Simulation summary

[PBE0-D3(BJ)] gaseous NbHF4: interatomic distance between the central niobium atom and the hydrogen atom of the ligand = 1.730 Å, shortest Nb-F distance, centre to ligand = 1.833 Å, d_max(Nb-F), center to ligand = 1.858 Å, IAO atomic charge at the Nb center = 1.94 e, atoms-in-molecules (AIM) charge of the central Nb atom = 2.86 e
[r2SCAN on r2SCAN+rVV10 geometries] clean (010) face of orthorhombic NiSi (Pnma, shortest axis b), S atom (bonded to O and 2 Cl, and to Si of the surface) of intact adsorbed SOCl2, at a coverage of 0.89/nm² (remark: the thin slab distorts; the surface is metastable, as it has a lower form; at best metastable, as a reacted form is lower): ground-state Bader charge of S = 0.86 e, final-state partial charge on S from Bader analysis, including the charge of the core hole = 0.52 e, number of electrons gained by the adsorbate on core-hole formation from Bader analysis, which overestimates the charge transfer = 1.10
[transition-state theory on rev-vdW-DF2//r2SCAN+rVV10] methylated amorphous SiO2 (a model of SiOCH), with 2.8 Si-CH3 and 1.4 OH per nm², reaction O-H* + HfCl4 → O-HfCl3* + HCl at a full inhibitor layer of acetic acid (bound by AcOH + OH* → C2H3O2* + H2O; 0.7 per nm²), 1.45 nm² cell, gas at 10 Pa (remark: not checked against measurements; one patch of a glass that a learned potential made; the slab may have a lower form; with estimated vibrations): Arrhenius activation energy for reaction from the adsorbed state (250 °C) = 1.23 eV, log10 of the surface reaction rate constant relative to the adsorbed state, k in s⁻¹, T = 250 °C = 1.3, log10(k_−1/s⁻¹) for the reverse step at 250 °C = 9.6, Arrhenius activation energy for desorption of the gaseous product at 250 °C = 0.14 eV, common logarithm of k_des in s⁻¹ for the volatile product at 250 °C = 12.6, lg of the reactive collision probability at the surface at 250 °C = -7.4
[TASK] near-interface oxygen vacancy in a-HfO₂/a-InGaZnO₄, at a depth of 0.0 Å in amorphous HfO₂ from interface 1, with 2 Hf, 1 In and 1 Zn nearest neighbors (remark: one site in one model; one charge is only metastable; includes a wider rearrangement of the stack; not converged with the cell's size; a lower structure may be missing; the same calculation in HSE06 missed its lab check): ε(+2/+1) − E_VBM, a-InGaZnO₄ = 3.26 eV, ε(+2/0) − E_VBM, a-InGaZnO₄ = 2.63 eV
[HSE06 on r2SCAN geometries] a-InGaZnO (In:Ga:Zn = 2:1:1), O atom (bonded to 3 In and 1 Ga; 2.43 Å from the defect) at an O vacancy (charge +2; the missing O was bonded to 2 In, 1 Ga and 1 Zn; nearest metals Zn at 2.2 Å, Ga at 2.4 Å, In at 2.4 Å, In at 2.6 Å and Zn at 3.5 Å) (remark: such values missed their lab check; a learned potential made the glass): oxygen-17 quadrupolar coupling C_Q = 4.51 MHz
[r2SCAN+rVV10] free-standing (100) slab of tetragonal (P42/nmc) HfO₂ with 4 cation layers, indices in the a, b, c = 3.6, 3.6, 5.2 Å setting, adsorbate-free (remark: this method missed its lab check; the film left that phase as it relaxed, and what it became depends on the search): percent change in the distance between cation planes 1 and 2 with respect to the bulk (counting inward from each surface and averaging the two) = -37.6 %, percent change in the distance between cation planes 2 and 3 with respect to the bulk (counting inward from each surface and averaging the two) = 45.8 %
[r2SCAN+rVV10] clean Mo(110) surface, C atom (bonded to H and 2 N, and to Mo of the surface) of intact adsorbed imidazole, at a coverage of 0.89/nm²: C–H bond length = 1.10 Å, smallest bonded C–N distance = 1.45 Å, longest C–N bond length = 1.50 Å, d(C–Mo_surf) = 2.22 Å, vertical distance above the highest heavy atom of the adsorbate-free surface = 1.9 Å
[r2SCAN+rVV10//rev-vdW-DF2] solid Ni(C12H28NP2Se)2 (C12H28NP2Se has SMILES CC(C)P(N=P([Se-])(C(C)C)C(C)C)C(C)C), molecular crystal, SG P21/c, 2 f.u./primitive cell (remark: the same calculation in rev-vdW-DF2 missed its lab check on differences between like compounds): vibrationless sublimation energy Δ_subE at 0 K = 201.1 kJ/mol, ΔH_subl at T = 298 K = 198.4 kJ/mol
[scalar-relativistic r2SCAN] single gas-phase pair of neutral Cu and I atoms, lowest-lying state found, rV(r)/(Z_1Z_2) in atomic units (remark: not checked against measurements): V(r)/[Z₁Z₂e²/(4πε₀r)] at a separation of 0.7 Å = 0.0227, V(r)/[Z₁Z₂e²/(4πε₀r)] at a separation of 0.8 Å = 0.0157, V(r)/[Z₁Z₂e²/(4πε₀r)] at a separation of 0.9 Å = 0.0107, V(r)/[Z₁Z₂e²/(4πε₀r)] at a separation of 1 Å = 0.00717, V(r)/[Z₁Z₂e²/(4πε₀r)] at a separation of 1.1 Å = 0.00483, V(r)/[Z₁Z₂e²/(4πε₀r)] at a separation of 1.2 Å = 0.00326
[r2SCAN+rVV10] a 3-atom Ag cluster on bare cubic TaN(100), distorted, lowest form found, unreacted with the surface (remark: this method missed its lab check; the slab's magnetism may be an artefact; a cluster changed between flat and heaped in this method; a soft, vacancy-free slab, unlike the real crystal): island binding energy per atom with respect to well-separated adatoms (> 0 if bound) = 0.27 eV, E_detach (one atom to an isolated adatom) = 0.47 eV, energy per atom relative to the bulk metal = 0.88 eV, cohesive energy per atom of the adsorbed cluster, including its bonding to the surface, vs. free atoms (positive = bound) = 2.29 eV
[DFT-r2SCAN] amorphous In-Ga-Zn oxide (In:Ga:Zn = 1:2:1), In atom (with a share of the trapped electrons; neighbours O at 2.07, 2.15, 2.41 and 2.58 Å; nearest metal Ga at 2.64 Å; 1.35 Å from the defect) at an O vacancy (charge 0; the missing O was bonded to 3 In and 1 Ga; nearest metals In at 1.3 Å, Ga at 2.0 Å, In at 2.4 Å, In at 2.5 Å and Zn at 3.1 Å) (remark: a learned potential made the glass): sphere-projected s population difference for the same atom (defective minus defect-free) = 0.18
[RPBE] Al₈Mo₃ [C2/m, no. 12], substitutional chlorine on the aluminum site, the 4i Al position, closest neighbor Al at 2.68 Å, β = 101° (remark: not checked against measurements): relative formation energy of Cl (most stable site = 0) under extreme Al-rich conditions, at which a native defect forms at no energy cost = 2.36 eV, relative formation energy of Cl (most stable site = 0) under extreme Mo-rich conditions, at which a native defect forms at no energy cost = 0.00 eV, defect formation energy relative to the lowest-energy Cl site, with chemical potentials halfway between their extremes = 0.73 eV
[r2SCAN+rVV10] yttrium-doped wurtzite Al₀.₈₃Sc₀.₁₇N (2.08% of cation sites), stress-free, one Al₃₉Sc₈YN₄₈ SQS, homogeneous ferroelectric reversal along the path through the layered-hexagonal nonpolar reference: V_TS per cation = 21.07 Å^3, c/a ratio in the transition-state geometry = 1.291, calculated E_g (at the transition state) = 2.64 eV
[DFT-HSE06] monoclinic ZrO2(001) on amorphous SiO2, Zr atom (bonded to 6 O at 1.91 to 2.22 Å; 1.7 Å into the monoclinic ZrO2 from the interface) in a stack (remark: one small model of the interface): q_IAO(Zr) in the ground state = 1.56 e
[DFT-PBEsol] polar Pca2₁ phase of HfO₂ with 3.12 cat.% Sr and compensating vacancies on 1.56% of O sites, (111) film, -2% epitaxial strain, one Hf₃₁SrO₆₃ SQS supercell (remark: not checked against measurements): cell length a = 5.195 Å, unit-cell dimension along the b axis = 4.988 Å, lattice constant c = 5.033 Å
[DFT-r2SCAN] a-InGaZnO (In:Ga:Zn = 1:3:2), Zn atom (bonded to 4 O; to 5 O without the defect; 2.56 Å from the defect) at an O vacancy holding one H (charge +1; as H on metal; the missing O was bonded to 2 In, 1 Ga and 1 Zn; nearest metals In at 2.1 Å, In at 2.2 Å, Ga at 2.2 Å, Zn at 2.6 Å and Zn at 3.6 Å) (remark: such values missed their lab check; a learned potential made the glass): C_Q(⁶⁷Zn) = 17.7 MHz, quadrupolar asymmetry parameter η_Q = 0.55
[DFT-HSE06] W substituting for In, with H added, near the a-HfO₂/a-In₃GaZn₂O₈ interface, z = 3.0 Å into amorphous In₃GaZn₂O₈, with z = 0 at interface 1 (remark: one site in one model; the passivant doesn't stay bonded at the defect; this method missed its lab check): isotropic HFCC (183W) of the atom with the largest spin population, charge state +3 = -76.1 MHz
[PBE0-D3(BJ)//ωB97X-D3(BJ)] gaseous GaHI2, name: hydridodiiodogallium (remark: not checked against measurements): adiabatic ionization energy = 9.13 eV, adiabatic electron affinity EA_ad = 1.61 eV
[r2SCAN-D4//ωB97X-D3(BJ)] reaction CpNi(C3H5)(g) + SiH₂Cl₂(g) → CpNiH(g) + SiHCl₂CH₂CHCH₂(g) (remark: not checked against measurements; the saddle lies below the separated products): Δ‡H at 298 K (triplet PES, referenced to separated reactants) = 84.1 kJ/mol
[r2SCAN+rVV10] initially bare Si0.5Ge0.5(100), with buckled dimers (p(2×2)), after adsorbing 1.6 HF per nm², simulation cell with a 1.23 nm² cross-section parallel to the surface (remark: one random arrangement of the alloy; this method missed its lab check on level shifts): HOMO level of the slab's upper half relative to vacuum = -5.54 eV, lowest unoccupied state in the upper half of the slab, referenced to the vacuum level = -5.00 eV
[RPBE] diffusion of the Si self-interstitial along the coincidence interface of C54 TiSi2(001) with Si-terminated 3C-SiC(111), coincidence cell of 3:7 surface cells, in-plane misorientation 10.7°, SiC slab strained by 1.6% and 1%, a axis shortest and c axis longest (remark: the same calculation in r2SCAN missed its lab check; an idealized interface; may depend on the cell's width): segregation energy relative to the same defect in bulk TiSi₂ (negative = favourable) = -0.79 eV
[RPBE//rev-vdW-DF2] surface reaction RuCl* + H* → Ru* + HCl* on the Al-terminated RuAl(100) surface (remark: this method puts whole depositions too far uphill): energy change of the surface reaction, each species adsorbed on its own = 1.88 eV
[LAK on r2SCAN geometries] amorphous InGaZnO₄ with a low mass density of 4.75 g cm⁻³, Ga atom (neighbours O at 1.79, 1.85, 1.86 and 1.94 Å; nearest metal Zn at 2.76 Å; 1.73 Å from the defect) at an O vacancy (charge +2; the missing O was bonded to 2 In and 1 Ga; nearest metals Ga at 1.7 Å, In at 2.5 Å, In at 2.7 Å, Zn at 3.1 Å and In at 3.4 Å) (remark: such values missed their lab check; a learned potential made the glass): ⁷¹Ga NMR quadrupolar coupling parameter C_Q = 24.6 MHz, quadrupolar asymmetry parameter η_Q = 0.46
[scalar-relativistic ωB97M-V] an isolated pair of neutral Pb and Bi atoms, lowest electronic state found, classical scattering by the repulsive part of the potential, by centre-of-mass energy (remark: not checked against measurements): elastic momentum-transfer cross section Q_m at 100 eV = 6.45 Å², elastic momentum-transfer cross section Q_m at 300 eV = 4.33 Å², elastic momentum-transfer cross section Q_m at 1000 eV = 2.59 Å², elastic momentum-transfer cross section Q_m at 3000 eV = 1.48 Å²